DFT results

compound, space group, system, functional, remark, result
Tl2SnSeTe, P21/m, on the lattice of K2SnSeTe, GGA-PBEsol, doubtful, onset of strong absorption (10 per μm) 1.019 eV; reflectance at 589 nm 46.13 %
zinc-blende MgTe, -, [111] axis strained uniaxially by -1.5%, r2SCAN meta-GGA, -, onset of strong absorption (10 per μm) 4.080 eV; reflectance at 589 nm 17.46 %; refractive index at 589 nm 2.436; extinction coefficient at 589 nm 0.000; refractive index at 193 nm 2.249; extinction coefficient at 193 nm 2.122